Crystal	Space group	System	Method	Remark	Result
InGaZnO4 in a low-density amorphous state at 5.53 g/cm³	-	O atom (bonded to 1 Ga and 2 Zn; to 1 Ga and 3 Zn without the defect; 1.77 Å from the defect) at interstitial H (charge -1; as a hydroxyl; nearest metals Zn at 2.3 Å, Zn at 2.4 Å, Ga at 3.0 Å, In at 3.0 Å and Zn at 3.0 Å)	HSE06 on r²SCAN geometries	such values missed their lab check; a learned potential made the glass; metals trap two of the electrons, and in HSE06 such forms are almost never as stable as charge +1; includes a lasting rearrangement of the glass; the sign means little, as η is near 1	C_Q (e²qQ/h) of ¹⁷O -4.06 MHz
surface reaction RuO(C6H6)_ads → RuO_ads + C6H6_ads over Ru(10-11)	-	-	r²SCAN+rVV10//rev-vdW-DF2	the same calculation in rev-vdW-DF2 missed its lab check; close to its periodic image, so may depend on the cell's size	barrier height from the adsorbed reactant to the transition state 0.12 eV
OH-functionalized amorphous SiO2 at 4.1 OH/nm²	-	etch step (*O)2Si(OH)2 + HF(g) → (*O)SiF(OH)2 + *OH (HF breaking the Si-O back bond; once the site has reacted with 1 H2O), at the Si that starts bonded to O at 1.61, O at 1.63, O at 1.63 and O at 1.63 Å, whose 1.63 Å bond breaks, 1.45 nm² cell	transition-state theory on HSE06-D3(BJ)//r²SCAN+rVV10	r2SCAN+rVV10 missed its lab check on barriers; one patch of a glass that a learned potential made; one site of one small amorphous model; the surface is metastable, as it has a lower form	log10 of the elementary-step rate per free surface site in s⁻¹ from the gas at p = 1 Torr and T = 25 °C -11.5; log10 of the elementary-step rate per free surface site in s⁻¹ from the gas at p = 1 Torr and T = 250 °C -5.7; log10 of the elementary-step rate per free surface site in s⁻¹ from the gas at p = 1 Torr and T = 600 °C -2.6; log10 of the forward rate constant (s⁻¹) at 25 °C, starting from the adsorbed reactant -10.3; log10 of the forward rate constant (s⁻¹) at 250 °C, starting from the adsorbed reactant -0.8; log10 of the forward rate constant (s⁻¹) at 600 °C, starting from the adsorbed reactant 4.2
monoclinic hafnium dioxide	P21/c, #14	F-vacancy pair (F_O–V_O), charge 0, spin 1/2, on the O site with 4 Hf at a mean 2.20 Å and the O site with 3 Hf at a mean 2.08 Å, about C1 symmetry, nucleus: Hf with 6 O at 2.08 to 2.23 Å, 3.28 Å from the atom with the most spin	r²SCAN on HSE06 geometries	hardly checked against measurements for such a metal; the orbital term is left out, and may be large; the isotropic part lacks core polarization	¹⁷⁷Hf Fermi contact hyperfine interaction -27.9 MHz; axial part (A∥ − A_iso)/2 of the ¹⁷⁷Hf hyperfine tensor 6.08 MHz